Compound & Case & Method & Remark & Pd 3d5/2 BE (vs. E$_F$, one-point calibration to experiment) [eV] & Pd 3d5/2 CLS relative to the substrate component [eV] & Initial-state component of the Pd 3d5/2 binding energy shift with respect to the substrate line [eV] & Screening component of the substrate-referenced palladium 3d5/2 binding-energy shift [eV] \\
\hline
bare (111)-oriented palladium surface & surface Pd atom (bonded to H and 9 Pd, and to Ge of the adsorbate; 0.1 Å above the adsorbate-free surface's top heavy atom; one of 3 alike) beside reacted GeH4 (split into GeH (on Pd) and 3 × H (on Pd)), surface coverage 0.95 nm⁻² & r2SCAN ΔSCF on r2SCAN+rVV10 geometries & its lab check passed, but had no case like this; other products may be lower & 335.96 & 0.87 & 0.37 & 0.50 \\